Calculated properties

delafossite PdCoO$_2$(11-20), slab thickness = 7.0 Å by GGA-PBEsol => mean distance to the closest neighbouring atom 1.880 Å, geometric slab thickness excluding atomic radii 5.592 Å, shortest interatomic contact 1.826 Å
B20 MnSi (P213) by LDA => magnetic moment per atom 0.40 μB/atom; vs experiment: saturation moment per atom = 0.2 μB (B20, spontaneous moment per Mn; helimagnetic in zero field)
Ga$_2$AlAs$_2$Sb (P3m1), neutral Al-on-As antisite defect (AlAs) (next to 4 Ga), 24-atom host supercell, chemical potentials taken from the elemental phases by GGA-PBE (remark: doubtful) => formation energy 1.84 eV
ReSTe (P6$_3$mc), ultrathin sheet, layer count 2 by PBE+D3(BJ) => DOS near E$_F$ (about ±0.2 eV) 0.810 states/eV per atom
Sr2ZnWO6 (P21/c), (010) surface, 5.7 Å film by GGA-PBEsol (remark: doubtful: it includes the strain energy of another functional's geometry) => specific surface energy 1.12 J/m^2
Ge$_2$SSe (P2$_1$/m), ultrathin sheet, layer count 4 by HSE06@PBE => E$_{vac}$ − E$_{CBM}$ 3.42 eV
HfTiO$_4$(100) (C2/m), slab thickness = 10.1 Å by RPBE => calculated energy gap 2.31 eV; vs experiment: HfTiO4 (orthorhombic, Pbcn): optical gap = 3.42 eV (nanostructure, nanocrystalline sputtered film, allowed indirect transition, optical transmission)
Na$_3$BP$_2$ (P2$_1$/c), P-site Ge (GeP) (site 2 of 2), 1 out of 8 by GGA-PBE => substitutional energy 2.07 eV
SnGe$_2$SiO$_8$ (Pm) by rigid-ion Morse (force field) => cell volume per atom 9.7 Å³/atom
InGa$_3$As$_4$ (Amm2) by LDA => calculated E$_{gap}$ (HOMO-LUMO) 0.091 eV
MgGeO$_3$(001) (C2/m), slab thickness = 5.9 Å by GGA-PBE => ionization potential (IP) 6.75 eV
trigonal BaSi$_2$(11-20) (P-3m1), slab thickness = 10.2 Å by GGA-PBE => DOS near E$_F$ (about ±0.2 eV) 0.321 states/eV per atom